Computed values

With r2SCAN, we obtain for Pt on Co's site near Co on Si's site in cubic CoSi₂ (Fm3̄m, no. 225) (remark: not checked against measurements) a formation energy relative to the Pt_Si substitution of -0.09 eV.